First-principles data

A sheet of YI3 was studied in PBEsol+U, where its electron affinity (EA) equals 3.83 eV. An atomically thin sheet of ordered Hf₀.₂₅Zr₀.₂₅Ti₀.₅Se₂ (uniaxial ΔL/L_0 = -0.5% along the in-plane direction orthogonal to a shortest lattice vector) was studied in TASK, where its electron affinity (EA) equals 5.20 eV. Within DFT-LDA, an atomically thin sheet of SnS₂ is found to have an electron affinity (EA) of 5.40 eV. An atomically thin sheet of CdSn₅O₆ was studied in r²SCAN (remark: doubtful), where its electron affinity (EA) equals 3.24 eV. An atomically thin sheet of ordered W₀.₅Mo₀.₅S₁.₅Se₀.₅ (uniaxial ΔL/L_0 = -1% along the in-plane direction orthogonal to a shortest lattice vector) was studied in HSE (remark: doubtful), where its electron affinity (EA) equals 4.07 eV. An atomically thin sheet of ordered In₀.₇₅Ga₀.₂₅Te was studied in DFT-LDA, where its electron affinity (EA) equals 4.41 eV. Within HSE06@PBE, an atomically thin sheet of InGa₂TeSe₂ (uniaxially strained in-plane by +3%, normal to a shortest lattice vector, remaining dimensions unchanged) (remark: doubtful) is found to have an electron affinity (EA) of 3.96 eV. An atomically thin sheet of Ge₂Bi₂Se₅ was studied in GGA-PBEsol, where its electron affinity (EA) equals 4.88 eV.